DFT results

We ran DFT-LDA on an antiparallel bilayer of Sb2Te3 sliding from AbCaB CbAcB to AbCaB AcBaC stacking (stacking order: bottom → top, anions: uppercase) (remark: the same calculation in r2SCAN+rVV10 missed its lab check) and found that its width of a shear domain wall (Frenkel-Kontorova model) is 2.80 nm.
When In2S3 bilayer (α-In2Se3 type) with the upper layer fourfold side down on the lower layer fourfold side up, sliding from AcBbA BcCaB to AcBbA CaAbC (in-plane lattice strained -4% along both axes, site letters run upward, cations lowercase and anions uppercase) is calculated with rev-vdW-DF2 (remark: the same calculation in r2SCAN+rVV10 missed its lab check; a layer's own planes slip at some shifts, so it may keep its form only by symmetry), the width of a shear domain wall (Frenkel-Kontorova model) is 3.93 nm.
When a bilayer of MoSiGeN4 (N-Ge-N-Mo-N-Si-N from the bottom) on MoSiGeN4 (N-Si-N-Mo-N-Ge-N from the bottom) sliding from AbBcBbA BcCaCcB to AbBcBbA CaAbAaC stacking (stacking order: bottom → top, anions: uppercase) is calculated with r2SCAN+rVV10 (remark: this method missed its lab check), the width of a shear domain wall (Frenkel-Kontorova model) is 6.37 nm.